{"compound": "amorphous Al2O3 with 7.2 OH per nm²", "system": "reaction WF6 → WF5* + F* at a full inhibitor layer of acetic acid (bound by AcOH + OH* → C2H3O2* + H2O; 5.4 per nm²), 1.11 nm² cell", "method": "ωB97M-V//r²SCAN+rVV10", "remark": "not checked against measurements; one patch of a glass that a learned potential made; other bonds change too; the reference layer relaxed to a lower form; the slab has a lower form", "reaction energy from the separated reactants to the adsorbed products [eV]": 0.17}
{"compound": "the reaction CH3CH* → CH2CH* + H* on N-terminated ε-TaN(10-11)", "method": "optB88-vdW//rev-vdW-DF2", "remark": "not checked against measurements", "reaction energy with each species adsorbed separately [eV]": -0.66}